Simulation summary

1. ferroelectric CDA: r2SCAN shifted to the HSE06 gap refractive index in the long-wavelength limit 1.57, electronic contribution to the dielectric constant 2.47, optical constant n at 589 nm 1.59, static electronic birefringence 0.047, birefringence at 589 nm 0.048, constringence 60 [lab value: CsH2AsO4 (I-42d): refractive index = 1.55 (single crystal, at 1064 nm, in the basal plane, 293 K)]
2. trigonal Zn4MgO5 (P3m1): r2SCAN shifted to the HSE06 gap refractive index in the long-wavelength limit 1.87, electronic contribution to the dielectric constant 3.51, optical constant n at 589 nm 1.95, static electronic birefringence 0.002, birefringence at 589 nm 0.005, photon energy hν at the 1 per micron onset of direct absorption 2.74 eV
3. trigonal Mo3Te4Se2 (P3m1): r2SCAN+rVV10 shifted to the HSE06 gap refractive index in the long-wavelength limit 3.81, electronic contribution to the dielectric constant 14.6, optical constant n at 589 nm 4.60, static electronic birefringence 0.858, birefringence at 589 nm 1.109, photon energy hν at the 1 per micron onset of direct absorption 1.38 eV
4. rhombohedral Y3SmTl4S8 (R-3m): r2SCAN+rVV10 shifted to the HSE06 gap refractive index in the long-wavelength limit 2.57, electronic contribution to the dielectric constant 6.59, optical constant n at 589 nm 2.74, static electronic birefringence 0.076, birefringence at 589 nm 0.096, photon energy hν at the 1 per micron onset of direct absorption 3.25 eV
5. rhombohedral KFe3Se2O14H6 (R-3m): r2SCAN+U shifted to the HSE06 gap refractive index in the long-wavelength limit 1.81, electronic contribution to the dielectric constant 3.28, optical constant n at 589 nm 1.86, static electronic birefringence 0.052, birefringence at 589 nm 0.067, constringence 23
6. tetragonal RuPb2O5 (I4mm): r2SCAN+rVV10 shifted to the HSE06 gap refractive index in the long-wavelength limit 2.32, electronic contribution to the dielectric constant 5.36, optical constant n at 589 nm 2.62, static electronic birefringence 0.091, birefringence at 589 nm 0.158, photon energy hν at the 1 per micron onset of direct absorption 2.20 eV
7. trigonal SnBiSbO6 (P312): r2SCAN shifted to the HSE06 gap refractive index in the long-wavelength limit 2.10, electronic contribution to the dielectric constant 4.39, optical constant n at 589 nm 2.16, static electronic birefringence 0.023, birefringence at 589 nm 0.018, constringence 23
8. Cs2ReI2Br4 (I4/mmm): r2SCAN+rVV10 shifted to the HSE06 gap refractive index in the long-wavelength limit 2.06, electronic contribution to the dielectric constant 4.25, optical constant n at 589 nm 2.20, static electronic birefringence 0.113, birefringence at 589 nm 0.175, photon energy hν at the 1 per micron onset of direct absorption 2.80 eV
9. monoclinic ReBa2F8 (C2/m): r2SCAN shifted to the HSE06 gap refractive index in the long-wavelength limit 1.51, electronic contribution to the dielectric constant 2.28, optical constant n at 589 nm 1.52, static electronic birefringence 0.035, birefringence at 589 nm 0.037, constringence 74
10. cubic MoSAt (F-43m): r2SCAN shifted to the HSE06 gap + spin-orbit coupling refractive index in the long-wavelength limit 3.27, electronic contribution to the dielectric constant 10.7, optical constant n at 589 nm 3.99, photon energy hν at the 1 per micron onset of direct absorption 1.75 eV, calculated absorption edge offset above E_g 0.87 eV, photon energy hν at the 10 per micron onset of direct absorption 1.99 eV
11. monoclinic Ru2SeS3 (P21): r2SCAN shifted to the HSE06 gap refractive index in the long-wavelength limit 3.61, electronic contribution to the dielectric constant 13.0, optical constant n at 589 nm 4.08, static electronic birefringence 0.039, birefringence at 589 nm 0.061, photon energy hν at the 1 per micron onset of direct absorption 2.39 eV
12. Bi17W3O34 (P1): r2SCAN+U shifted to the HSE06 gap refractive index in the long-wavelength limit 2.43, electronic contribution to the dielectric constant 5.89, optical constant n at 589 nm 2.56, static electronic birefringence 0.050, birefringence at 589 nm 0.092, photon energy hν at the 1 per micron onset of direct absorption 1.80 eV
13. Dy2Mo2O7 (I41/a): r2SCAN+U shifted to the HSE06 gap refractive index in the long-wavelength limit 2.37, electronic contribution to the dielectric constant 5.63, optical constant n at 589 nm 2.30, static electronic birefringence 0.006, birefringence at 589 nm 0.029, photon energy hν at the 1 per micron onset of direct absorption 1.46 eV
14. orthorhombic ScNaCs2P2 (Ibam): r2SCAN+rVV10 shifted to the HSE06 gap refractive index in the long-wavelength limit 2.41, electronic contribution to the dielectric constant 5.82, optical constant n at 589 nm 2.75, static electronic birefringence 0.170, birefringence at 589 nm 0.399, photon energy hν at the 1 per micron onset of direct absorption 2.34 eV
15. LiNiMnO4 (Imma): r2SCAN+U shifted to the HSE06 gap refractive index in the long-wavelength limit 2.38, electronic contribution to the dielectric constant 5.65, optical constant n at 589 nm 2.61, static electronic birefringence 0.183, birefringence at 589 nm 0.132, photon energy hν at the 1 per micron onset of direct absorption 2.41 eV
16. trigonal IrSe2F (P3m1): r2SCAN shifted to the HSE06 gap + spin-orbit coupling refractive index in the long-wavelength limit 3.02, electronic contribution to the dielectric constant 9.10, optical constant n at 589 nm 3.67, static electronic birefringence 0.672, birefringence at 589 nm 1.095, photon energy hν at the 1 per micron onset of direct absorption 2.22 eV
17. monoclinic AgAcCl4 (C2/m): r2SCAN+rVV10 shifted to the HSE06 gap refractive index in the long-wavelength limit 1.84, electronic contribution to the dielectric constant 3.39, optical constant n at 589 nm 1.87, static electronic birefringence 0.036, birefringence at 589 nm 0.039, constringence 41
18. tetragonal Bi3Sr5N (I4/mcm): r2SCAN+rVV10 shifted to the HSE06 gap refractive index in the long-wavelength limit 3.15, electronic contribution to the dielectric constant 9.89, optical constant n at 589 nm 3.52, static electronic birefringence 0.172, birefringence at 589 nm 0.294, photon energy hν at the 1 per micron onset of direct absorption 1.09 eV
19. monoclinic GeBr4 (germanium(IV) bromide) (P21/c): r2SCAN+rVV10 shifted to the HSE06 gap refractive index in the long-wavelength limit 1.87, electronic contribution to the dielectric constant 3.50, optical constant n at 589 nm 1.92, static electronic birefringence 0.009, birefringence at 589 nm 0.010, constringence 24
20. monoclinic GdKP4O12 (P21): r2SCAN shifted to the HSE06 gap refractive index in the long-wavelength limit 1.57, electronic contribution to the dielectric constant 2.47, optical constant n at 589 nm 1.58, static electronic birefringence 0.007, birefringence at 589 nm 0.008, constringence 94
21. tetragonal CdLi2I4 (I-4): r2SCAN+rVV10 shifted to the HSE06 gap refractive index in the long-wavelength limit 1.94, electronic contribution to the dielectric constant 3.76, optical constant n at 589 nm 2.00, static electronic birefringence 0.008, birefringence at 589 nm 0.010, constringence 20
22. Cs4(O2)6Br (Im-3): r2SCAN shifted to the HSE06 gap refractive index in the long-wavelength limit 1.94, electronic contribution to the dielectric constant 3.75, optical constant n at 589 nm 1.46, photon energy hν at the 1 per micron onset of direct absorption 1.31 eV, calculated absorption edge offset above E_g 0.00 eV, photon energy hν at the 10 per micron onset of direct absorption 1.49 eV
23. orthorhombic BiAg2O3 (Pnn2): r2SCAN shifted to the HSE06 gap refractive index in the long-wavelength limit 2.73, electronic contribution to the dielectric constant 7.47, optical constant n at 589 nm 2.98, static electronic birefringence 0.131, birefringence at 589 nm 0.743, photon energy hν at the 1 per micron onset of direct absorption 1.64 eV
24. KTP-type potassium vanadyl phosphate: r2SCAN+U shifted to the HSE06 gap refractive index in the long-wavelength limit 1.80, electronic contribution to the dielectric constant 3.24, optical constant n at 589 nm 1.85, static electronic birefringence 0.081, birefringence at 589 nm 0.098, constringence 19